RuNbGe (space group P-6m2) by PET-OMAD-S (machine-learned potential) -> polycrystalline shear modulus in the Voigt-Reuss-Hill approximation 75.69 GPa, Hill Young's modulus E_H 202.5 GPa, elastic constant C11 353.6 GPa, elastic constant C12 202.4 GPa, elastic constant C13 106.8 GPa, elastic constant C33 343.8 GPa
ZnRuSr2O6 (space group C2/m) by MACE-MPA-0 (machine-learned potential) -> polycrystalline shear modulus in the Voigt-Reuss-Hill approximation 32.47 GPa, Hill Young's modulus E_H 89.62 GPa, Poisson's ratio from the Hill-averaged bulk and shear moduli 0.380, longitudinal sound velocity v_l (polycrystalline) 5.436 km s⁻¹, isotropic aggregate V_S 2.391 km s⁻¹, elastic Debye temperature θ_D 343.6 K